When Ga on Si's site near the interface of amorphous SiO2 on amorphous InGaZnO4 (5.7 Å into the amorphous SiO2 from interface 1, at a site bonded to 4 O) is calculated with DFT-HSE06 (remark: one site in one model), the net spin moment (charge state -1) is 0.00 μB, the length of the Ga atom's shortest bond, to O (charge state -1) is 1.787 Å and the intrinsic atomic orbital (IAO) charge of the Ga atom (charge state -1) is 1.21 e.

When one N<sub>2</sub> molecule on free-standing monolayer 1H-MoS<sub>2</sub> with a vacancy of one Mo and all its six S neighbours (at the penetration transition state) is calculated with HSE06-D3(BJ) on r2SCAN+rVV10 geometries (remark: the gas bonds to the opening on its way, and may stay there; the molecule can also react with the sheet), the net spin moment is 6 μB, the size of the largest atomic moment that opposes the main one (in its PAW sphere) is 0.23 μB, the size of the largest atomic moment (in its PAW sphere) is 1.39 μB and the calculated gap between the filled and empty levels at Γ (in a periodic sheet of 74 atoms) is 0.72 eV.

We ran r2SCAN+rVV10 on one P atom on suspended single-layer 1H-MoS<sub>2</sub> with one upper-face S replaced by O (from-above landing site) (remark: bonds of the sheet break open) and found that its net spin moment is 1 μB.

When an O vacancy near the interface of a ZrO<sub>2</sub> and SiO<sub>2</sub> bilayer on Si(001), ZrO<sub>2</sub> outermost (d = 0.4 Å into a-SiO<sub>2</sub> from the second SiO<sub>2</sub>–ZrO<sub>2</sub> interface (#3), site coordinated by 1 Si and 2 Zr) is calculated with DFT-HSE06 (remark: one site in one model), the net spin moment (charge state +1) is 1 μB, the shortest distance across the vacancy, Si-Zr (charge state +1) is 3.74 Å and the largest Hirshfeld spin of one atom, on Zr (charge state +1) is 0.47 μB.